Calculated properties

Compound, Space group, Case, Theory, Remark, Result
Mg6ZnGa2, #189, -, hybrid DFT (HSE06), -, bulk modulus 47 GPa
InGaAsSb, #123, -, DFT (r2SCAN), -, bulk modulus 65 GPa
Hg2MgSTe2, #119, -, hybrid DFT (HSE06), -, volume 31.5 Å³/atom
Cs2InF5, #123, -, GAM, -, formation energy -2.77 eV/atom
Zn2SSe, Cm, "+1% uniaxial strain along [100], other dimensions held", DFT-PBEsol, -, "hole mass (harmonic mean over directions) 0.345 m_e; energy relative to the unstrained cell 0.632 meV/atom; uniaxial stress, positive in tension 1.179 GPa"
TiWNiSi3, Amm2, -, DFT-PBEsol, -, formation energy -0.41 eV/atom
CsKIn2O2, #8, -, MACE-MPA-0 (machine-learned potential), -, formation energy -1.12 eV/atom
InSiTe3, #12, -, DFT (r2SCAN), -, hole mass (harmonic mean over directions) 0.421 m_e
ZnInGeN3, #9, -, DFT-PBEsol, -, calculated band gap 0.91 eV
C14H8S2, #14, in the C14H8Se2 lattice, rVV10, doubtful, mean electron effective mass 2.50 m_e
Ta4MoSSe9, #160, -, r2SCAN+rVV10, -, lattice constant a 3.413 Å; lattice constant c 96.30 Å; density 8.013 g/cm³; mean distance to the nearest neighbour 2.564 Å
VZnCd2Pb3, #12, in the VZnCd2Ga3 lattice, DFT-PBEsol, -, density of states within about 0.2 eV of the Fermi level 0.685 states/eV per atom; spin polarisation near the Fermi level 27.15 %; largest spin moment on one atom 1.018 μB